At the SevenNet-l3i5 (machine-learned potential) level, Ta<sub>3</sub>MoCo<sub>2</sub>Cu<sub>2</sub> in No. 99 shows a Hill shear modulus of 39.21 GPa, a Young's modulus (Voigt–Reuss–Hill average) of 110.2 GPa, an elastic stiffness constant C<sub>11</sub> of 302.1 GPa, an elastic stiffness constant C<sub>12</sub> of 107.9 GPa, an elastic stiffness constant C<sub>13</sub> of 178.0 GPa and an elastic stiffness constant C<sub>33</sub> of 213.3 GPa.

According to PBEsol+D3(BJ), ordered Ba<sub>0.5</sub>Sr<sub>0.5</sub>O<sub>2</sub> in No. 12 has a Hill shear modulus of 31.93 GPa, a Young's modulus (Voigt–Reuss–Hill average) of 82.30 GPa, a Poisson's ratio (Voigt–Reuss–Hill average) of 0.289, an aggregate compressional wave velocity V<sub>P</sub> of 4.497 km s⁻¹ and a polycrystalline transverse sound velocity of 2.450 km s⁻¹.